compound & symmetry & method & result \\
\hline
Hg2Br3F & C2/m & r2SCAN+rVV10 shifted to the HSE06 gap & zero-frequency electronic refractive index 1.96; high-frequency dielectric constant ε_∞ 3.85; refractive index at a wavelength of 589 nm 2.03; optical birefringence (λ → ∞) 0.253; birefringence value (Δn) at λ = 589 nm 0.281; ν_d 19 \\
KNa2Bi & Fm-3m & r2SCAN+rVV10 shifted to the HSE06 gap & zero-frequency electronic refractive index 3.07; high-frequency dielectric constant ε_∞ 9.40; refractive index at a wavelength of 589 nm 3.62; direct absorption onset at α = 1 μm⁻¹ 0.62 eV; calculated absorption onset energy minus bandgap 0.09 eV; direct absorption onset at α = 10 μm⁻¹ 1.97 eV \\
GeTaF7 & P21/m & r2SCAN+rVV10 shifted to the HSE06 gap & zero-frequency electronic refractive index 1.69; high-frequency dielectric constant ε_∞ 2.84; refractive index at a wavelength of 589 nm 1.71; optical birefringence (λ → ∞) 0.042; birefringence value (Δn) at λ = 589 nm 0.045; ν_d 43 \\
CuZnP4O12 & C2/c & r2SCAN shifted to the HSE06 gap & zero-frequency electronic refractive index 1.60; high-frequency dielectric constant ε_∞ 2.57; refractive index at a wavelength of 589 nm 1.61; optical birefringence (λ → ∞) 0.065; birefringence value (Δn) at λ = 589 nm 0.072; ν_d 70 \\
FrCuThS3 & Cmcm & r2SCAN+rVV10 shifted to the HSE06 gap & zero-frequency electronic refractive index 2.29; high-frequency dielectric constant ε_∞ 5.24; refractive index at a wavelength of 589 nm 2.41; optical birefringence (λ → ∞) 0.189; birefringence value (Δn) at λ = 589 nm 0.242; ν_d 14 \\
BaTmF5 & C2/c & r2SCAN shifted to the HSE06 gap & zero-frequency electronic refractive index 1.54; high-frequency dielectric constant ε_∞ 2.38; refractive index at a wavelength of 589 nm 1.55; optical birefringence (λ → ∞) 0.016; birefringence value (Δn) at λ = 589 nm 0.016; ν_d 100 \\
RbNbCl6 & R-3 & r2SCAN+rVV10 shifted to the HSE06 gap & zero-frequency electronic refractive index 2.03; high-frequency dielectric constant ε_∞ 4.11; refractive index at a wavelength of 589 nm 2.15; optical birefringence (λ → ∞) 0.001; birefringence value (Δn) at λ = 589 nm 0.007; ν_d 9.7 \\
DyWO4Cl & C2/m & r2SCAN shifted to the HSE06 gap & zero-frequency electronic refractive index 1.89; high-frequency dielectric constant ε_∞ 3.58; refractive index at a wavelength of 589 nm 1.93; optical birefringence (λ → ∞) 0.098; birefringence value (Δn) at λ = 589 nm 0.106; ν_d 36 \\
potassium metagermanate & Cmc21 & r2SCAN shifted to the HSE06 gap & zero-frequency electronic refractive index 1.59; high-frequency dielectric constant ε_∞ 2.53; refractive index at a wavelength of 589 nm 1.61; optical birefringence (λ → ∞) 0.022; birefringence value (Δn) at λ = 589 nm 0.023; ν_d 46 \\
CaPb2P2 & P63/mmc & r2SCAN+rVV10 shifted to the HSE06 gap & zero-frequency electronic refractive index 3.27; high-frequency dielectric constant ε_∞ 10.7; refractive index at a wavelength of 589 nm 3.98; optical birefringence (λ → ∞) 0.181; birefringence value (Δn) at λ = 589 nm 0.832; direct absorption onset at α = 1 μm⁻¹ 1.23 eV \\
bismuth platinate pyrochlore & - & r2SCAN shifted to the HSE06 gap+SOC & zero-frequency electronic refractive index 2.77; high-frequency dielectric constant ε_∞ 7.66; refractive index at a wavelength of 589 nm 3.04; direct absorption onset at α = 1 μm⁻¹ 2.29 eV; calculated absorption onset energy minus bandgap 0.45 eV; direct absorption onset at α = 10 μm⁻¹ 3.06 eV \\
CdCl2-type NiCl2 & R-3m & r2SCAN+U+rVV10 shifted to the HSE06 gap & zero-frequency electronic refractive index 1.92; high-frequency dielectric constant ε_∞ 3.70; refractive index at a wavelength of 589 nm 1.97; optical birefringence (λ → ∞) 0.069; birefringence value (Δn) at λ = 589 nm 0.077; ν_d 30 \\
SrLaNpO6 & P-31c & r2SCAN shifted to the HSE06 gap+SOC & zero-frequency electronic refractive index 2.05; high-frequency dielectric constant ε_∞ 4.22; refractive index at a wavelength of 589 nm 2.13; optical birefringence (λ → ∞) 0.094; birefringence value (Δn) at λ = 589 nm 0.101; ν_d 15 \\
Na2Cr2O7 & P-1 & r2SCAN shifted to the HSE06 gap & zero-frequency electronic refractive index 1.96; high-frequency dielectric constant ε_∞ 3.83; refractive index at a wavelength of 589 nm 2.03; optical birefringence (λ → ∞) 0.123; birefringence value (Δn) at λ = 589 nm 0.131; ν_d 17 \\
Sr2GeBr6 & P21/c & r2SCAN+rVV10 shifted to the HSE06 gap & zero-frequency electronic refractive index 2.04; high-frequency dielectric constant ε_∞ 4.18; refractive index at a wavelength of 589 nm 2.12; optical birefringence (λ → ∞) 0.027; birefringence value (Δn) at λ = 589 nm 0.031; ν_d 19 \\
Ag2ZrF6 & P21/c & r2SCAN shifted to the HSE06 gap & zero-frequency electronic refractive index 1.54; high-frequency dielectric constant ε_∞ 2.37; refractive index at a wavelength of 589 nm 1.55; optical birefringence (λ → ∞) 0.015; birefringence value (Δn) at λ = 589 nm 0.015; ν_d 59 \\